compound & symmetry & functional & remark & E$_f$ [eV per atom] & experimental value \\
\hline
Th$_3$P$_4$ & #166 & GGA-PBEsol & - & -1.2 & Th3P4 (I-43d): formation enthalpy -273 kcal/mol (single crystal, 298 K) \\
CsGaSbH & #156 & GGA-PBEsol & - & -0.3 & - \\
CsRbK2Au2Sb2 & Pm & LDA & doubtful: it includes the strain energy of another functional's geometry & -0.5 & - \\
BaBiO2I & I4mm & HSE & - & -1.8 & - \\
chalcopyrite CuBSe2 & I-42d & LDA & doubtful: it includes the strain energy of another functional's geometry & -0.1 & - \\
Ca$_2$Cu$_2$Sn & #65 & LDA & doubtful: it relaxed to a cell whose proportions differ from the given one's by over 8% & -0.3 & - \\
LaZr$_3$ & #65 & r²SCAN & - & 0.2 & - \\
HfPt$_5$Al$_4$ & #123 & SevenNet-0 (machine-learned potential) & - & -1.0 & - \\
Pb$_3$Bi$_2$S$_6$ & #166 & r²SCAN+rVV10+SOC & - & -0.5 & - \\
Pd$_3$Au & #25 & optB88-vdW & - & 0.0 & - \\
CdZn$_5$SSe$_5$ & #6 & LDA & doubtful: it includes the strain energy of another functional's geometry & -0.7 & - \\
Cd2Mg2SSe3 & Amm2 & r²SCAN & - & -1.1 & - \\
RbNaZn$_2$Sb$_2$ & #164 & PBEsol+D3 & doubtful: it relaxed to a cell whose proportions differ from the given one's by over 8% & -0.3 & - \\
LaPt5Al2 & I4/mmm & HSE & - & -1.2 & - \\
Hf$_2$ZrSe$_4$Te$_2$ & #156 & r²SCAN & doubtful: it includes the strain energy of another functional's geometry & -1.4 & - \\
V2PtSi2 & Immm & PET-OMat-S (machine-learned potential) & - & -0.5 & - \\
Pt$_4$GaSn & #123 & LAK & - & -0.5 & - \\
Ta$_3$Mo$_5$ & #5 & r²SCAN-L & doubtful: it includes the strain energy of another functional's geometry & -0.1 & - \\
CdTe & R3m & r²SCAN & - & -0.6 & CdTe (F-43m): formation enthalpy -92.5 kJ/mol (single crystal, 298 K) \\
Al3Co2 & P-3m1 & optB88-vdW & - & -0.5 & - \\
CdGa$_4$P$_4$S & #160 & GGA-PBEsol & - & -0.4 & - \\
La$_2$Ir & #164 & vdW-DF & - & -0.6 & - \\
In$_2$PbBr$_6$ & #146 & rVV10 & - & -1.0 & - \\
Sn$_2$PtSSe$_5$ & #156 & r²SCAN+rVV10+SOC & - & -0.4 & - \\